Computed values

With optPBE-vdW, we obtain for Si substituting for Sb (site 1 of 4) in In3AlAs2Sb2 (Cm) (1 in 8) a computed gap between filled and empty levels of 0.000 eV.

Calculations on Au5Zn2 (001) (C2/c) (11.0 Å thick film) with vdW-DF2 yield a density of states within about 0.2 eV of the Fermi level of 0.284 states/eV per atom.

With HSE12s+SOC, we obtain for the (010) surface of Ba2CaMoO6 (C2/m) (11.7 Å film) (remark: doubtful: it includes the strain energy of another functional's geometry) a surface energy of 0.9 J/m2.

Calculations on NiAs-type AlAs with HSE12 yield a density of states within about 0.4 eV of the Fermi level of 0.136 states/eV per atom.

With PBEsol, we obtain for a (100) slab of V3Rh7 (around 13 Å thick, {110} surface in the parent cubic setting, substitutional Au on the outermost Rh sites) a work function of 4.4 eV.

With PBEsol, we obtain for Ca4FeNi2C5 (C2/m) (remark: not the ground state) a magnetic moment of 0.1 μB/atom.

Calculations on Sc5IrNi4 (P4/mmm) with PBEsol yield a formation energy of -0.6 eV/atom.

With HSE06, we obtain for Co substituting for Pt in PtAu3 (P-6m2) (1 in 9) (remark: doubtful) a density of states within about 0.4 eV of the Fermi level of 0.350 states/eV per atom.

Calculations on Pb4MgTe3Se2 (I4mm) with PBEsol yield a volume of 30 Å³/atom.

Calculations on K replacing Ra (K_Ra) in RaAs3 (C2/m) (1/8 substitution) with HSE06 yield a density of states within about 0.4 eV of the Fermi level of 0.101 states/eV per atom.

Calculations on the (100) surface of Mg3Hf2TaN6 (C2/m) (6.6 Å film) with r2SCAN yield a density of states within about 0.2 eV of the Fermi level of 0.204 states/eV per atom.

With PBEsol, we obtain for Si replacing Al (Si_Al) (12-fold site) in Pd5Al6 (C2/m) (1/30 substitution) a density of states within about 0.4 eV of the Fermi level of 0.316 states/eV per atom.

With PET-OMat-S (machine-learned potential), we obtain for a neutral Ga-on-Ti antisite defect (Ga_Ti) in Ti2Ga (I4/mmm) (supercell of 27 atoms, under gallium-rich conditions) a formation energy of -0.5 eV.

With BLYP, we obtain for Ba6Mg2In (Fmmm) a density of states within about 0.2 eV of the Fermi level of 0.835 states/eV per atom.

Calculations on Pt4NiCo5 (Cmmm) with AM05 yield a magnetic moment of 1.1 μB/atom.

With r2SCAN, we obtain for a neutral vacant Cd site (Vac_Cd) (site 1 of 6) in Cd6S4SeTe (P3m1) (36-atom cell, μ_i = μ_i(pure element)) a formation energy of 4.1 eV.